{"formula": "orthorhombic LaIrIn2(010)", "sg": "Cmcm, orthorhombic", "case": "film 15.3 angstroms in thickness", "xc": "DFT-PBEsol", "surface energy per unit area [J m-2]": 0.95}
{"formula": "orthorhombic NiPtSi2", "sg": "Pmn21, orthorhombic", "xc": "optB86b-vdW", "remark": "doubtful: it includes the strain energy of another functional's geometry", "alloy formation enthalpy from the Pnma parent compounds NiSi and PtSi [meV atom⁻¹]": 12.94}
{"formula": "orthorhombic Na2HgBr4", "sg": "Cmmm, orthorhombic", "case": "neutral Na monovacancy, vs. pure elements, 28 atoms/cell", "xc": "r²SCAN+D4", "formation energy [eV]": 4.50}
{"formula": "Rb2TaSCl5", "sg": "I4mm", "case": "neutral Ta vacancy, 36-atom cell, from the pure elements", "xc": "SevenNet-0 (machine-learned potential)", "formation energy [eV]": 5.76}
{"formula": "monoclinic MgBeCd2Te4(010)", "sg": "Cm, monoclinic", "case": "film 11.0 angstroms in thickness", "xc": "DFT-r2SCAN", "theoretical direct band gap [eV]": 2.270}
{"formula": "La2W2O9", "sg": "P-1", "case": "Ge substituting for W (5-fold site), 1 in 4", "xc": "DFT-PBEsol", "remark": "doubtful: the cell isn't fully relaxed", "total magnetization of the cell [Bohr magnetons]": 2, "maximum spin magnetic moment on a single atom [Bohr magnetons]": 0.479}
{"formula": "tetragonal YZnGa2", "sg": "P4/mmm, tetragonal", "case": "La atom occupying an Y lattice site, 1/8 substitution", "xc": "DFT-r2SCAN", "D(E) averaged from about 0.4 eV below to about 0.4 eV above E_F [states/eV per atom]": 0.344}
{"formula": "monoclinic Na2Tl3Br5(110)", "sg": "C2/m, monoclinic", "case": "film 8.4 angstroms in thickness", "xc": "GAM", "VBM depth below vacuum [eV]": 5.47}
{"formula": "cubic PdTl2Cl6", "sg": "Fm-3m, cubic", "xc": "rev-vdW-DF2", "remark": "doubtful: it includes the strain energy of another functional's geometry", "formation enthalpy [eV/atom]": -0.88}
{"formula": "tetragonal MnNiCu2", "sg": "I4/mmm, tetragonal", "xc": "MACE-MPA-0 (machine-learned potential)", "elastic modulus C44 [GPa]": 96.62, "Voigt-Reuss-Hill Poisson ratio ν_VRH": 0.320, "longitudinal sound speed in the polycrystalline material [km s⁻¹]": 5.312, "polycrystalline shear wave velocity [km s⁻¹]": 2.731, "Debye temperature (elastic) [K]": 395.0}
{"formula": "Cs2AgInCl6", "sg": "I4/mmm", "case": "Se substituting for Cl, 1 in 18", "xc": "DFT-HSE06", "energy of substitution [eV]": 2.94}
{"formula": "monoclinic Sn3GeSi6", "sg": "Cm, monoclinic", "case": "neutral Si monovacancy (site 6 of 6), vs. pure elements, 30 atoms/cell", "xc": "vdW-DF2", "remark": "doubtful: it includes the strain energy of another functional's geometry", "formation energy [eV]": 0.48}
{"formula": "tetragonal Y3Zn2Ga", "sg": "P4/mmm, tetragonal", "case": "neutral O interstitial, vs. pure elements, 24 atoms/cell", "xc": "r²SCAN+D3(BJ)", "formation energy [eV]": -4.77}
{"formula": "monoclinic Mg3S2Te", "sg": "Cm, monoclinic", "xc": "DFT-r2SCAN", "cell volume per atom [A^3/atom]": 25.9}
{"formula": "orthorhombic CaMgNi2In4", "sg": "Amm2, orthorhombic", "xc": "DFT-r2SCAN", "formation enthalpy [eV/atom]": -0.31}
{"formula": "orthorhombic SrZn2Al5", "sg": "Immm, orthorhombic", "case": "Cd atom occupying an Al lattice site (7-fold site), 1/20 substitution", "xc": "HSE03", "D(E) averaged from about 0.4 eV below to about 0.4 eV above E_F [states/eV per atom]": 0.238}
{"formula": "cubic LaNiBi", "sg": "F-43m, cubic", "case": "neutral Bi monovacancy, vs. pure elements, 24 atoms/cell", "xc": "PET-OMat-S (machine-learned potential)", "formation energy [eV]": 3.03}
{"formula": "rhombohedral Fe3Co3Ni(11-20)", "sg": "R3m, rhombohedral", "case": "film 3.7 angstroms in thickness", "xc": "SevenNet-l3i5 (machine-learned potential)", "surface energy per unit area [J m-2]": 2.07}
{"formula": "rhombohedral BaTiH4(11-20)", "sg": "R-3m, rhombohedral", "case": "film 6.9 angstroms in thickness", "xc": "HSE12s", "vacuum work function [eV]": 1.48}
{"formula": "monoclinic Ga2SSeTe(010)", "sg": "Cm, monoclinic", "case": "film 7.8 angstroms in thickness", "xc": "DFT-HSE06", "surface energy per unit area [J m-2]": 0.25}
{"formula": "Mg3Ir2Ag", "case": "(110)-oriented film, approximately 11 Å thick, indexed in the unit cell of the ordered structure", "xc": "DFT (LDA)", "vacuum work function [eV]": 4.62}
{"formula": "SbAsO3", "case": "neutral Sb monovacancy in a sheet, periodic cell with 30 atoms", "xc": "DFT-HSE06", "remark": "doubtful", "conduction band minimum below the vacuum level [eV]": 5.28}
{"formula": "Hf3TiS2Se6", "sg": "C2", "xc": "HSEsol", "theoretical energy gap [eV]": 0.75}
{"formula": "YScCu2O2TeSe", "sg": "Imm2", "xc": "MS0", "m_e* [m0]": 1.33}
{"formula": "CoTeI", "sg": "Pmmn", "case": "sheet, 1 layer", "xc": "GAM", "vacuum work function [eV]": 5.07}
{"formula": "cubic MnCo4In", "sg": "F-43m, cubic", "xc": "vdW-DF-cx", "D(E) averaged from about 0.4 eV below to about 0.4 eV above E_F [states/eV per atom]": 1.204, "spin polarisation of the electronic states near the Fermi level [%]": -55.06, "maximum spin magnetic moment on a single atom [Bohr magnetons]": 3.374}
{"formula": "hexagonal Fe2Ge", "sg": "P-62m, hexagonal", "xc": "DFT-r2SCAN", "remark": "doubtful: the cell's symmetry or starting geometry may have kept it from a lower structure", "D(E) averaged from about 0.4 eV below to about 0.4 eV above E_F [states/eV per atom]": 0.534, "spin polarisation of the electronic states near the Fermi level [%]": -53.83, "maximum spin magnetic moment on a single atom [Bohr magnetons]": 2.666}
{"formula": "LuScO3", "sg": "P63/mmc", "case": "(11-20) surface, 7.0 Å film", "xc": "TM", "remark": "doubtful: it includes the strain energy of another functional's geometry", "surface energy per unit area [J m-2]": 1.48}
{"formula": "rhombohedral Ti2Fe3As2", "sg": "R3m, rhombohedral", "case": "Y atom occupying a Ti lattice site (13-fold site), doped with 12.5% yttrium", "xc": "DFT (LDA)", "theoretical maximum gap around the Fermi energy [eV]": 0.523, "theoretical HOMO-LUMO gap [eV]": 0.000}
{"formula": "tetragonal Sc3HfCu2(110)", "sg": "P4mm, tetragonal", "case": "film 4.5 angstroms in thickness", "xc": "DFT-PBEsol", "avg. NN distance r_NN [Å]": 2.555, "height difference between the highest and lowest nuclei in the film [Å]": 2.158, "minimum interatomic distance [Å]": 2.541}
{"formula": "tetragonal PdCu3(100)", "sg": "I4/mmm, tetragonal", "case": "film 3.7 angstroms in thickness", "xc": "DFT-r2SCAN", "remark": "doubtful: the k-mesh, or the interpolation on it, may be too coarse", "D(E) averaged from about 0.2 eV below to about 0.2 eV above E_F [states/eV per atom]": 0.455}
{"formula": "hexagonal FrZnBi(11-20)", "sg": "P-6m2, hexagonal", "case": "film 7.0 angstroms in thickness", "xc": "DFT-PBEsol", "VBM depth below vacuum [eV]": 3.56}